Computed values

Compound  Symmetry  Case  Functional  Remark  CBM depth below vacuum [eV]
Cd5S3Se2  Imm2  (100) surface, 8.4 Å film  PBEsol+D3(BJ)  -  4.4
MgCd2STe2(010) surface  Cm, monoclinic  6.6-Å-thick slab  r²SCAN+D3(BJ)-ATM  -  3.5
In2Al3As5(010) surface  Cm, monoclinic  8.3-Å-thick slab  HSE06  -  3.9
Ga5PAs2Sb2(010) surface  Cm, monoclinic  6.1-Å-thick slab  PBEsol+D3(BJ)  -  4.7
Na3BrI2(110) surface  I4/mmm, tetragonal  6.3-Å-thick slab  r2SCAN  -  1.7
InGaAl3Sb5  Imm2  (010) surface, 8.8 Å film  PBEsol+D3(BJ)  -  4.1
SrCuP  P-6m2  (11-20) surface, 6.1 Å film  HSE06  -  2.9
CuPbF6  R-3  (11-20) surface, 10.8 Å film  HSE06  -  7.3
InHBr(001) surface  C2/m, monoclinic  13.4-Å-thick slab  HSE06  -  2.6
CuZn2P2O8  P-1  (001) surface, 6.1 Å film  PBEsol  -  6.5
LiCdInSe3(010) surface  Cm, monoclinic  10.5-Å-thick slab  rMS-RPBEl  -  3.8
CdHg2SeTe2(100) surface  Imm2, orthorhombic  9.0-Å-thick slab  LDA  -  4.6
MgZnTe2  -  slab cut parallel to the (110) plane, ≈11-Å-thick layer  HSE06  -  3.2
BaCaAsF  -  slab cut parallel to the (101) plane, approximately 8 Å thick, indexed in the ordered unit cell, with Zn on the outermost Ca sites  sX-LDA  -  3.1
CdZn3O4  I-42m  (100) surface, 7.0 Å film  PBEsol  -  6.0
InGeS3  -  two-dimensional structure  r²SCAN+SOC  -  4.5
Cs3VO2S2(100) surface  Imm2, orthorhombic  13.0-Å-thick slab  PBEsol  -  2.0
Cd4HgS4Se  Cm  (010) surface, 4.2 Å film  AM05  -  3.6
Na2TlPO4(100) surface  I-42m, tetragonal  11.2-Å-thick slab  PBEsol+D3(BJ)  -  3.0
WMoS3Se  -  two-dimensional structure  r²SCAN+SOC  doubtful  4.2
GaTe  R-3m, rhombohedral  two-dimensional structure, layer number N = 1  rVV10  -  4.1
Cd3Se2Te(100) surface  Imm2, orthorhombic  13.2-Å-thick slab  PBEsol  -  4.4
Ga2NP(110) surface  Pmc21, orthorhombic  15.2-Å-thick slab  r2SCAN  -  4.1
Li2PbGeSe4(100) surface  I-42m, tetragonal  3.4-Å-thick slab  optPBE-vdW  -  4.0